Computed values

formula; space group; system; theory; result
Al5P3Se3; Pmm2; at 600 K; r²SCAN; "median speed of the phonons responsible for heat conduction along the easiest heat-flow direction 2.1 km/s; median phonon lifetime (heat-carrying modes, κ_max direction) 8.1 ps"
Ta2Se; P4/nmm; at 600 K; r²SCAN+rVV10; "median speed of the phonons responsible for heat conduction along the easiest heat-flow direction 1.6 km/s; median phonon lifetime (heat-carrying modes, κ_max direction) 6.4 ps"
ytterbium oxybromide (YbOBr); P4/nmm; temperature: 300 K; r²SCAN+rVV10; "median speed of the phonons responsible for heat conduction along the easiest heat-flow direction 1.8 km/s; median phonon lifetime (heat-carrying modes, κ_max direction) 5.9 ps"
Pa2N3Cl; C2/m; temperature: 600 K; r²SCAN+rVV10; "median speed of heat-carrying phonons along the lowest-κ direction 1.4 km/s; median lifetime of heat-carrying phonons along the direction of lowest thermal conductivity 32 ps"
orthorhombic silicon diphosphide; Pnma; temperature: 300 K; r²SCAN+rVV10; "median speed of heat-carrying phonons along the lowest-κ direction 1.6 km/s; median lifetime of heat-carrying phonons along the direction of lowest thermal conductivity 66 ps"
strontium copper oxychloride (Sr2CuO2Cl2); I4/mmm; temperature: 300 K; r²SCAN; "median speed of heat-carrying phonons along the lowest-κ direction 1.1 km/s; median lifetime of heat-carrying phonons along the direction of lowest thermal conductivity 5.7 ps"
AuS; C2/m; at 300 K; r²SCAN+rVV10; "median speed of heat-carrying phonons along the lowest-κ direction 0.72 km/s; median lifetime of heat-carrying phonons along the direction of lowest thermal conductivity 25 ps"
Ti2Y2O5Se2; I4/mmm; temperature: 300 K; r²SCAN; "median speed of the phonons responsible for heat conduction along the easiest heat-flow direction 2.3 km/s; median phonon lifetime (heat-carrying modes, κ_max direction) 4.4 ps"
holmium oxysulfate (Ho2O2(SO4)); C2/c; temperature: 600 K; r²SCAN; "median speed of the phonons responsible for heat conduction along the easiest heat-flow direction 1.8 km/s; median phonon lifetime (heat-carrying modes, κ_max direction) 2.1 ps"
BaMnP2O8; P-3; temperature: 300 K; r²SCAN+U; "median speed of the phonons responsible for heat conduction along the easiest heat-flow direction 2.4 km/s; median phonon lifetime (heat-carrying modes, κ_max direction) 3.4 ps"
CoSrOSe; P63mc; temperature: 300 K; r²SCAN; "median speed of the phonons responsible for heat conduction along the easiest heat-flow direction 1.6 km/s; median phonon lifetime (heat-carrying modes, κ_max direction) 11 ps"
Ho2Te4O11; C2/c; temperature: 300 K; r²SCAN; "median speed of heat-carrying phonons along the lowest-κ direction 1.5 km/s; median lifetime of heat-carrying phonons along the direction of lowest thermal conductivity 14 ps"